crystal  case  method  remark  result
perovskite SrTiO3 with 1 Hf for Ti in 4 formula units  (001) film at +3% biaxial strain, space group P2  PBEsol  not checked against measurements; for one orientation of the dopants; its symmetry isn't settled  lowest optical phonon frequency at q = 0 (20-atom cell, no non-analytic correction) 14 cm⁻¹; highest Γ-point optical phonon frequency (20-atom cell, without LO-TO splitting) 816 cm⁻¹
aqueous reaction SiF3-CH3 + H2O (Si–C cleavage, low-k organosilicate cluster model)  1 further explicit water, in pure water, associative path  LC-ωPBE-D3(BJ)/SMD//B3LYP-D4  this method missed its lab check; a lower path may exist  ΔG‡ at 25 °C (maximum rise in G from the reactants or any prior minimum) 179.7 kJ/mol; common logarithm of the transition-state theory (TST) rate per bond per second in pure water at 25 °C -18.7